First-principles data

[r2SCAN+rVV10] sodium trititanate (space group P2₁/m), (100) facet: CBM depth below vacuum (semi-local functional) = 1.83 eV, E_vac − E_VBM (semilocal DFT) = 5.41 eV